DFT results

Compound & Space group & System & Functional & Ionisation energy by DD-RSH-CAM [eV] & Electron affinity by DD-RSH-CAM [eV] \\
\hline
CdInIO$_6$ & #150 & (10-10)-oriented surface & DD-RSH-CAM, with the vacuum from r2SCAN+rVV10 & 10.56 & 6.01 \\